Simulation summary

| Compound | Symmetry | Functional | Theoretical smallest direct gap [eV] | Hole mass (harmonic mean over directions) [m_e] |
|---|---|---|---|---|
| YInS2 | R-3m | HSE06 hybrid DFT | 2.780 | 0.299 |